| Formula | Symmetry | System | Method | Remark | Electronic DOS in a window of about ±0.2 eV centered on the Fermi energy [states/eV per atom] |
|---|---|---|---|---|---|
| AlSiSr(11-20) | No. 187 | 4.2 Å film | r2SCAN meta-GGA | doubtful | 1.094 |
| Pd(001) | No. 225 | 9.8 Å film | DFT (PBE) | - | 2.192 |